With vdW-DF2, we obtain for Hf(OEt)4 adsorbed on TiN(111), with a full layer of O in the places of the next N (molecular adsorption, coverage 0.68 nm⁻²) (remark: not checked against measurements; an idealized termination; counts from the monomer, though the vapour can be largely dimers; at best metastable, as a reacted form is lower in r2SCAN+rVV10; a bond of the surface opens) an adsorption energy (negative if bound) of -2.25 eV.

Calculations on the band of the rock of CH3 bonded to Si (the highest in wavenumber of 3 such; 3 modes per cell) at the reacting site after the step O-H* + SiMe3(NMe2) → O-SiMe3* + HNMe2 on SiO₂ (amorphous, dried, strained and exposed Si sites, 1.4 free OH/nm²) (1.5 nm² surface cell) with r²SCAN+rVV10 (remark: one small patch, and a learned potential made the glass; the product may have lower forms) yield a share of the named motion in the band of 77 %.